Simulation summary

r2SCAN meta-GGA gives Ge3LiSbTe5 (Cm, monoclinic) a mean atomic volume of 28 Å³/atom.
DFT (PBEsol) predicts that CuSb2Sm (P4/nmm, tetragonal) has a mean atomic volume of 23 Å³/atom.